Computed values

At the r2SCAN+D4+SOC level, a two-dimensional crystal of MgBrAt (space group C2/m, monoclinic) (1L nanosheet) shows an ionization potential of 5.43 eV.
At the HSEsol level, a (110) slab of MgSc3In2 (about 8 Å thick, with aluminum in place of the outermost indium) shows a calculated band gap of 0.00 eV.
According to DFT-r2SCAN, the Pd8AuSn2(010) surface (space group Immm, orthorhombic) (10.8 Å thick layer) has a mean distance to the nearest neighbour of 2.667 Å, a distance between the film's outermost nuclei of 9.824 Å and a shortest distance between two atoms of 2.593 Å.
According to MS-PBEl, a Ge-on-Si substitution in Ca2Pd3Si (space group R-3m, rhombohedral) (1 of 4 replaced) (remark: doubtful: it includes the strain energy of another functional's geometry) has a substitution energy of -0.16 eV.
According to DFT-HSE06, Hf4NO (space group P-1, triclinic) has a density of states within about 0.4 eV of the Fermi level of 0.331 states/eV per atom.
At the SOGGA11 level, Hg2Mo2O7 (space group P-1, triclinic) shows a calculated widest gap near the Fermi level of 2.293 eV and a calculated gap between filled and empty levels of 2.293 eV.
According to DFT-r2SCAN, Ir2AuZn3 (space group Cmmm, orthorhombic) has a lattice constant a of 4.219 Å, a lattice constant b of 12.72 Å and a lattice constant c of 3.147 Å.
At the HSEsol level, a neutral Cu vacancy (4-fold site) in Sr2Cu6As5 (space group I4/mmm, tetragonal) (periodic cell with 26 atoms) shows a density of states within about 0.4 eV of the Fermi level of 0.209 states/eV per atom.